DFT results

Q: What does DFT-r2SCAN give for the (110) surface of CaZrGeO5 (space group P-1)?
A: The adsorption energy of NH3 on a metal or metalloid ion is -1.18 eV.

Task: estimate the DFT-r2SCAN result for the (0001) surface plane of Ba<sub>3</sub>NiO<sub>4</sub> (space group R-3c).
Answer: adsorption energy of NH3 on a metal or metalloid ion -0.51 eV

Q: What does r2SCAN+U give for the (013) surface of BaSm2CoO5 (space group Immm)?
A: The adsorption energy of NH3 on a metal or metalloid ion is -0.79 eV.

Task: estimate the r2SCAN+U result for the (001) surface plane of n = 3 Ruddlesden-Popper Ca<sub>4</sub>Mn<sub>3</sub>O<sub>10</sub>.
Answer: adsorption energy of NH3 on a metal or metalloid ion -0.65 eV

Task: estimate the DFT-r2SCAN result for the (100) surface plane of O<sub>8</sub>SiZr<sub>3</sub> (space group I-42m) (on: cation).
Answer: adsorption energy of NH3 on a metal or metalloid ion -1.78 eV

Q: What does DFT-r2SCAN give for the (10-10) surface plane of 2H delafossite CuO<sub>2</sub>Y?
A: The adsorption energy of NH3 on a metal or metalloid ion is -0.82 eV.

Q: What does DFT-r2SCAN give for the (001) surface plane of BiErO<sub>6</sub>Sr<sub>2</sub> (space group P2<sub>1</sub>/c) (remark: with the NH3 split)?
A: The adsorption energy of NH3 on a metal or metalloid ion is -1.05 eV.

Task: estimate the DFT-r2SCAN result for the (131) surface plane of Ca<sub>5</sub>MgO<sub>6</sub> (space group C2/m).
Answer: adsorption energy of NH3 on a metal or metalloid ion -0.53 eV

Task: estimate the DFT-r2SCAN result for the (211) surface of Ca2Al2O5 (space group Ima2) (on: cation) (remark: with the NH3 split).
Answer: adsorption energy of NH3 on a metal or metalloid ion -2.77 eV

Q: What does DFT-r2SCAN give for the (10-10) surface plane of stillwellite-type BGeLaO<sub>5</sub> (space group P3<sub>1</sub>)?
A: The adsorption energy of NH3 on a metal or metalloid ion is -1.06 eV.

Task: estimate the r2SCAN+U result for the (010) surface of SnVO4 (space group Cmmm).
Answer: adsorption energy of NH3 on a metal or metalloid ion -1.20 eV

Task: estimate the DFT-r2SCAN result for the (10-10) surface plane of Ba<sub>3</sub>O<sub>9</sub>Sc<sub>2</sub>W (space group P-3m1) (remark: with the NH3 split).
Answer: adsorption energy of NH3 on a metal or metalloid ion -1.31 eV